First-principles data

Within GGA-PBEsol, MgPd₂Zn [Pm3̄m] is found to have a maximum phonon frequency at Γ (simulation cell) of 317.9 1/cm and an energy relative to the Fm3̄m ordering of 4.335 meV/atom. CuPS₃ [C2/m] (C2/m order with 43% unlike pairs) was studied in PET-MAD-S 1.6 (machine-learned potential), where its maximum phonon frequency at Γ (simulation cell) equals 560.6 1/cm and its relative energy taking the C2/m atomic ordering with 57% unlike-species pairs as zero equals 195.8 meV/atom. Within PET-OMAD-S+D3(BJ) (machine-learned potential), Rb₃NbSe₃Te [Cmc2₁] (Cm order with 40% unlike pairs) is found to have a maximum phonon frequency at Γ (simulation cell) of 327.8 1/cm and an energy relative to the R3m ordering of 6.359 meV/atom. Within PET-OMat-S (machine-learned potential), Ni₂AuIn [P4₂/mmc] is found to have a maximum phonon frequency at Γ (simulation cell) of 216.7 1/cm and an energy relative to the Fm3̄m ordering of 43.45 meV/atom. ScZr₃Cu₄ [I4/mmm] (I4/mmm order with 50% unlike pairs) was studied in PET-OMat-S (machine-learned potential), where its maximum phonon frequency at Γ (simulation cell) equals 226.9 1/cm and its energy relative to the P4/mmm ordering equals 4.287 meV/atom. TaO₂ [I4₁/a] was studied in GGA-PBEsol, where its maximum phonon frequency at Γ (simulation cell) equals 768.1 1/cm. V3Rh2 [C2/c] was studied in MACE-MPA-0 (machine-learned potential), where its maximum phonon frequency at Γ (simulation cell) equals 216.4 1/cm. NaHSe [Ama2] was studied in optB88-vdW, where its maximum phonon frequency at Γ (simulation cell) equals 2212 1/cm and its energy relative to the P4/nmm phase equals -18.91 meV/atom. Sc₂TiN₃ [Cmmm] was studied in SevenNet-0 (machine-learned potential), where its maximum phonon frequency at Γ (simulation cell) equals 511.2 1/cm and its energy relative to the I4/mmm ordering equals 8.231 meV/atom. AuCu3-type LuGa₃ (on the lattice of UGa3) was studied in MACE-MPA-0 (machine-learned potential), where its maximum phonon frequency at Γ (simulation cell) equals 151.8 1/cm. IrCo₂PdGa₄ [C2] was studied in SevenNet-0 (machine-learned potential), where its maximum phonon frequency at Γ (simulation cell) equals 220.4 1/cm, its Poisson's ratio from the Hill-averaged bulk and shear moduli equals 0.447, its longitudinal wave speed cL in a polycrystal equals 4.039 km/s, its polycrystalline transverse sound velocity equals 1.252 km/s and its elastic Debye temperature θD equals 178.4 K. Within PET-OMat-S (machine-learned potential), Rb3TaSeTe3 [Cmc21] (Cm order with 40% unlike pairs) is found to have a maximum phonon frequency at Γ (simulation cell) of 274.3 1/cm.